Simulation summary

When a Ga atom (bonded to 4 O; 3.86 Å from the defect) at an O vacancy holding two H (charge 0; as two H on metals; the missing O was bonded to 1 In, 1 Ga and 1 Zn; nearest metals Zn at 2.6 Å, In at 2.6 Å, Ga at 2.7 Å, Zn at 2.9 Å and Zn at 3.2 Å) in InGaZnO4 (amorphous, low density, 5.53 g/cm³) is calculated with r2SCAN (remark: not checked against measurements; a learned potential made the glass; with the core hole its sign may differ), the Ga 1s XPS binding energy shift (initial-state approximation) referenced to the mean of all Ga sites in the defect-free film is 0.64 eV and the initial-state gallium 1s core-electron binding energy minus that of the same atom without the defect is 0.50 eV.